First-principles data

formula; method; remark; thermodynamic energy threshold E_thr at 0 K [eV]
electron-induced cleavage of a free Rh(SiH₃)(CO)₂ molecule into neutral Rh(CO)₂, the SiH₃⁺ fragment ion and 2 outgoing electrons; B2GP-PLYP-D3(BJ)//ωB97X-D3(BJ); not checked against measurements; 11.05